Simulation summary

crystal & symmetry & system & theory & result & experiment \\
\hline
BaCoS2O8 & C2/m & neutral Co interstitial, 36-atom cell, from the pure elements & GGA-PBEsol & E$_{form}$ 3.3 eV & - \\
magnesium orthosilicate & P$\bar{3}$m1, #164 & copper replacing silicon ($\mathrm{Cu_{Si}}$), 1 in every 6 substituted & HSE06 hybrid DFT & calculated widest band gap in the vicinity of the Fermi level 3.989 eV; calculated E$_{gap}$ (HOMO-LUMO) 2.181 eV; total spin magnetic moment of the cell 3 Bohr magnetons; maximum site-projected spin moment 1.045 Bohr magnetons & undoped Mg2SiO4 (forsterite, Pnma): band gap 8.7 eV (300 K, normal-incidence specular reflectance) \\
Ta6W5Mo & Immm & (010) surface, 20.4 Å film & GGA-PBEsol & density of states within about 0.2 eV of the Fermi energy 0.753 states/eV per atom & - \\
hexagonal YGaO$_3$ & P6$_3$cm, #185 & cadmium replacing gallium ($\mathrm{Cd_{Ga}}$), 1 in every 6 substituted & r2SCAN meta-GGA & total spin magnetic moment of the cell 1 Bohr magnetons; maximum site-projected spin moment 0.190 Bohr magnetons & - \\